Formula & Case & Functional & Remark & E$_{th}$ (thermochemical, 0 K) [eV] \\
\hline
Cl⁻ formation from gaseous CoCl(CO)$_{2}$ by electron-induced ion-pair dissociation, leaving Co(CO)$_{2}$⁺ & - & r²SCAN-D4//ωB97X-D3(BJ) & not checked against measurements & 7.66 \\
gas-phase dissociative ionization e⁻ + 1-C4F8 → C2F5⁺ + C2F3 + 2 e⁻ & parent molecule: octafluoro-1-butene & B2GP-PLYP-D3(BJ)//ωB97X-D3(BJ) & this method's mean absolute error is over its lab check's limit & 13.80 \\
the gas-phase dissociative ionization e⁻ + InMe(PH3) → InMe + PH3⁺ + 2 e⁻ & - & B2GP-PLYP-D3(BJ)//ωB97X-D3(BJ) & not checked against measurements & 9.86 \\
electron-attachment-induced cleavage of vapor-phase C$_{2}$F$_{3}$I into neutral C$_{2}$F$_{3}$ and the atomic iodine anion & parent molecule: trifluoroiodoethylene & B2GP-PLYP-D3(BJ)//ωB97X-D3(BJ) & not checked against measurements & -0.04 \\
Cl⁻ formation from gaseous GaCl$_{2}$(AsH$_{3}$) by electron-induced ion-pair dissociation, leaving GaCl(AsH$_{3}$)⁺ & - & PBE0-D3(BJ)//ωB97X-D3(BJ) & not checked against measurements & 7.10 \\
gas-phase dissociative ionization e⁻ + Sr(C5Me5) → Sr + C5Me5⁺ + 2 e⁻ & - & PBE0-D3(BJ)//ωB97X-D3(BJ) & not checked against measurements & 9.34 \\
gas-phase ion-pair formation e⁻ + InCl(NMe2)2 → InCl(NMe2)⁺ (as loosely held pieces) + NMe2⁻ + e⁻ & - & r²SCAN-D4//ωB97X-D3(BJ) & not checked against measurements & 7.03 \\
gas-phase ion-pair formation e⁻ + MoEtCl3 → MoCl3⁻ + C2H5⁺ + e⁻ & - & ωB97M-V//ωB97X-D3(BJ) & not checked against measurements & 7.60 \\
the gas-phase dissociative electron attachment e⁻ + Nb(O)H → NbH + O⁻ & - & PBE0-D3(BJ)//ωB97X-D3(BJ) & not checked against measurements & 5.99 \\
F⁻ formation from gaseous BaF$_{2}$ by electron-induced ion-pair dissociation, leaving BaF⁺ & - & B2GP-PLYP-D3(BJ)//ωB97X-D3(BJ) & not checked against measurements & 7.38 \\
gas-phase ion-pair formation e⁻ + PMe2Ph → PMe2⁺ + Ph⁻ + e⁻ & - & ωB97M-V//ωB97X-D3(BJ) & not checked against measurements & 10.26 \\
the gas-phase dissociative electron attachment e⁻ + Hf(OMe)3(SMe) → Hf(OMe)2(SMe) + OCH3⁻ & - & ωB97M-V//ωB97X-D3(BJ) & not checked against measurements & 3.73 \\
gas-phase dissociative electron attachment e⁻ + InMe2(NH2) → InMe(NH2)⁻ + CH3 & - & B2GP-PLYP-D3(BJ)//ωB97X-D3(BJ) & not checked against measurements; a structure keeps a stray imaginary mode & 1.18 \\
gas-phase dissociative electron attachment e⁻ + BMe2(OSiH3) → BMe(OSiH3) + CH3⁻ & - & r²SCAN-D4//ωB97X-D3(BJ) & not checked against measurements & 4.16 \\
the gas-phase dissociative ionization e⁻ + Hf(NH2)2(NMe2)2 → Hf(NH2)(NMe2)2 + NH2⁺ + 2 e⁻ & - & r²SCAN-D4//ωB97X-D3(BJ) & not checked against measurements & 15.44 \\
the gas-phase dissociative ionization e⁻ + RuI2(CO)3 → RuI2(CO)2 + CO⁺ + 2 e⁻ & - & PBE0-D3(BJ)//ωB97X-D3(BJ) & not checked against measurements & 15.29 \\
dissociative attachment of a free electron to SnCl$_{2}$Br$_{2}$ (gas phase, products SnClBr$_{2}$⁻ and Cl) & - & PBE0-D3(BJ)//ωB97X-D3(BJ) & not checked against measurements & -0.51 \\
gas-phase dissociative electron attachment e⁻ + Te(iPr) → Te⁻ + iPr & - & ωB97M-V//ωB97X-D3(BJ) & not checked against measurements; a structure keeps a stray imaginary mode & 0.15 \\
the gas-phase ion-pair formation e⁻ + GeBrI3 → GeBrI2⁺ + I⁻ + e⁻ & - & ωB97M-V//ωB97X-D3(BJ) & not checked against measurements & 7.10 \\
gas-phase dissociative electron attachment e⁻ + GaMe(OMe)2 → Ga(OMe)2 + CH3⁻ & - & B2GP-PLYP-D3(BJ)//ωB97X-D3(BJ) & not checked against measurements & 3.25 \\
gas-phase reaction e + SF$_{4}$Br → SF$_{4}$ + Br⁺ + 2e & - & B2GP-PLYP-D3(BJ)//ωB97X-D3(BJ) & not checked against measurements; a species has a lower, rearranged form; the neutral has a lower form & 10.89 \\
gas-phase dissociative ionization e⁻ + MoCpMe(CO) → MoCp(CO)⁺ + CH3 + 2 e⁻ & - & ωB97M-V//ωB97X-D3(BJ) & not checked against measurements; a ground state's spin is unsure & 8.82 \\
electron-impact ion-pair formation from gas-phase C$_{2}$F$_{3}$ producing CF$_{2}$⁻ and CF⁺ & parent molecule: trifluorovinyl radical & B2GP-PLYP-D3(BJ)//ωB97X-D3(BJ) & not checked against measurements & 11.79 \\
gas-phase ion-pair process e⁻ + Ni(NH$_{2}$)$_{2}$ → Ni(NH$_{2}$)⁺ + NH$_{2}$⁻ + e⁻ & - & r²SCAN-D4//ωB97X-D3(BJ) & not checked against measurements & 10.47 \\